Task: estimate the HISS result for a Si dangling bond (backed by one Ge, one O and one Si) with added O near the interface of HfO2/SiO2 on Si0.75Ge0.25(001) strained to Si (0.6 Å into the Si₀.₇₅Ge₀.₂₅ from interface 1, its upper (001) face against SiO₂) (remark: one site in one model; a lower structure may be missing; the passivant also bonds to other atoms; the defect moves or rebonds away from this site; the same calculation in HSE06 missed its lab check).
Answer: thermodynamic charge-state transition energy (+1/-1) from the valence band top of Si₀.₇₅Ge₀.₂₅ 0.52 eV

Q: What does HSE06 give for an O vacancy near the SiO₂/strained-Si₀.₇₅Ge₀.₂₅(110) interface, strain set by Si (distance to interface 2 = 5.5 Å, in a-SiO₂, Si coordination number 2) (remark: one site in one model; one charge is only metastable; this method missed its lab check)?
A: The thermodynamic charge-state transition energy (+1/0) from the valence band top of Si₀.₇₅Ge₀.₂₅ is -1.68 eV, the distance below the Si₀.₇₅Ge₀.₂₅ CBM of the Fermi level at which charge states +1 and 0 have equal formation energy is 2.58 eV, the +1/0 trap level above the valence band edge of amorphous SiO₂ is 2.18 eV and the separation between the amorphous SiO₂ conduction-band edge and the +1/0 trap level, EC − Et is 5.30 eV.

Q: What does r2SCAN give for a Si vacancy near the interface of pseudomorphic Si0.75Ge0.25 on Si(001) (2.1 Å into the Si0.75Ge0.25 from interface 1, at a site bonded to 4 Si) (remark: one site in one model; the same calculation in HSE06 missed its lab check)?
A: The thermodynamic charge-state transition energy (-1/-2) from the valence band top of Si₀.₇₅Ge₀.₂₅ is 0.40 eV.